{"formula": "non-crystalline In-Ga oxide of metal composition In:Ga = 1:1", "case": "O atom (bonded to 2 In and 1 Ga at 1.84 to 2.18 Å), defect-free, quenched sample 5", "xc": "HSE06 on r2SCAN geometries", "remark": "such values missed their lab check; a learned potential made the glass", "¹⁷O C_Q [MHz]": 6.74}
{"formula": "NbSi2", "sg": "P6_222", "case": "interstitial hydrogen atom, most stable site, H next to 2 Si and 2 Nb", "xc": "DFT-r2SCAN", "shortest H-Si interatomic distance [angstrom]": 1.87, "shortest H-Nb interatomic distance [angstrom]": 1.91, "distance from H to the nearest ideal Si lattice site [angstrom]": 1.73}
{"formula": "interstitial Ni atom in a-SiOₓ (x = 1.5)", "case": "charge +1, Fermi level at mid-gap, mean over cells' lowest sites", "xc": "HSE06 on r2SCAN geometries", "remark": "not checked against measurements; the glass is a bond-switching model; this method may prefer other sites", "E_sol vs. isolated Ni atom [eV]": -1.06}
{"formula": "Si-N cleavage reaction in silicon nitride wet etching by aqueous OH⁻ (model cluster Si(OH)3-NHSi(NH2)3)", "case": "3 further explicit waters, etchant at 1 mol/L, an alternative to the lowest path found, associative path", "xc": "r2SCAN-D4/SMD//B3LYP-D4", "remark": "this method missed its lab check; ωB97M-V's Si-N barriers are far below those from measured etch rates", "ΔG‡ at 25 °C (maximum rise in G from the reactants or any prior minimum) [kJ/mol]": 47.5}